Calculated properties

Task: estimate the PBEsol + harmonic transition-state theory on rescaled r2SCAN geometries and vibrations result for an extra B atom in amorphous Al60Ti40 (mean over cells, no tunneling) (remark: not checked against measurements; a site's energy may be too low, if the glass itself settled; a most stable site has a host atom moved to another place, and a lower one may have been missed; a learned potential made the glass; may be off by several orders of magnitude).
Answer: log₁₀[D(25 °C)/(m²/s)] -42.0, log₁₀[D(100 °C)/(m²/s)] -34.8 and log₁₀[D(400 °C)/(m²/s)] -22.2

Q: What does r2SCAN ΔSCF on r2SCAN+rVV10 geometries give for an N atom (in C6H18N3Sn; bonded to 2 C and Sn) of the adsorbed product of the step Sn(NMe2)4 → Sn(NMe2)3* + NMe2* on clean wz-ZnO(10-10) surface (coverage 0.75 per nm²) (remark: not checked against measurements; the product may have lower forms)?
A: The N 1s core-level shift relative to N bonded to 2 C and Sn in gas-phase Sn(NMe2)4 is 0.02 eV, the initial-state shift ΔE_init(N 1s) relative to N bonded to 2 C and Sn in a free Sn(NMe2)4 molecule is 1.07 eV and the ΔE_FS, final-state part of the N 1s CLS referenced to N bound to 2 C and Sn in gaseous Sn(N(CH3)2)4 is -1.05 eV.

Q: What does rev-vdW-DF2 give for SiHCl3* → SiCl3* + H* on Co/Si-terminated CoSi(100) with 1.9 EtCp/nm² preadsorbed (1.56 nm² cell)?
A: The breaking Si-H bond distance at the TS is 1.65 Å, the abs(ν_imag) at the TS, rigid slab is 443 cm^-1, the Q_ads^TS (Bader, net) is -0.34 e and the zero-point energy correction to the forward activation energy is -0.11 eV.

Task: estimate the HSE06 hybrid DFT result for the manganese-lithium pair (Mn_Ga–Li_Ga) in gallium(III) nitride (charge +1, spin 1/2, about Cs symmetry, nucleus: Ga with 4 N at 1.92 to 2.03 Å, 3.2 Å from the atom with the most spin, mean of 2 alike) (remark: the ground state is unsure; may not be the lowest state of this charge; may be spin-contaminated; the isotropic part lacks core polarization).
Answer: ⁶⁹Ga principal hyperfine coupling constant (smallest in magnitude) 48.7 MHz, intermediate-magnitude principal value of the ⁶⁹Ga hyperfine tensor 49.1 MHz and ⁶⁹Ga principal hyperfine coupling constant (largest in magnitude) 60.2 MHz

Q: What does LAK on r2SCAN geometries give for GaAs (F-43m) with Hg on 1.56% of the Ga sites (3.4×10²⁰ cm⁻³) (periodic array of neutral dopants, at the undoped r2SCAN lattice, no spin-orbit coupling) (remark: the same calculation in HSE06 missed its lab check)?
A: The theoretical Δ(E_C − E_V) of the pristine host with the same density p of jellium-compensated holes is 0.000 eV, the absorption-edge upshift ΔE (undoped host + jellium, same hole concentration p) is 0.281 eV, the optical mass m_opt with the acceptors replaced by host atoms and jellium at the same hole count is 0.411 m_0 and the unscreened plasma energy of the undoped host at the same hole concentration with a jellium background is 1.07 eV.

Q: What does HSE06 on r2SCAN geometries give for Ti_Ga-doped α-Ga2O3 (R-3c) at 6.25% Ga-site occupancy (2.6×10^21 cm^-3) (periodic array of neutral dopants, at the undoped r2SCAN lattice, site symmetry 1, no spin-orbit coupling) (remark: not checked against measurements; another form is close in energy, and other methods may prefer it)?
A: The first moment of the majority-spin Ti d-derived conduction-band level, measured from the VBM is 6.37 eV, the bottom of the Ti d level in the majority-spin channel of the conduction band, relative to the valence band maximum is 6.25 eV, the top of the spin-majority Ti d-derived band in the CB, measured from the VBM is 6.56 eV, the occupation of the Ti d level in the conduction band in the majority-spin channel is 0.0 % and the Ti contribution to the Ti d level in the conduction band, majority-spin channel is 78 %.

Q: What does r2SCAN meta-GGA give for O on As's site next to Si on As's site in zinc-blende GaAs (F-43m) (charge 0, Cs symmetry, local vibrational mode: the 2nd highest of 6)?
A: The isotopic shift Δν in the harmonic approximation (³⁰Si relative to ²⁸Si at the Si atom of the defect) is -10.8 cm^-1.

Task: estimate the HSE06-D3(BJ)//r2SCAN+rVV10 with a ωB97M-V cluster correction result for the reaction Ga(CH3)2* + H* → GaCH3* + CH4(g) (elimination from an adsorbed fragment; the group's CH3 leaves with the other site's H, and its Ga atom bonds to that site) at neighbouring atoms of two dimers in one row (Si-Ga(CH3)2 and Si-H) on otherwise hydrogen-covered, 2×1-reconstructed (001) surface of silicon (2.36 nm² cell) (remark: not checked against measurements).
Answer: activation energy E_a 2.21 eV and ΔE‡_rev (adsorbed products → TS) 1.77 eV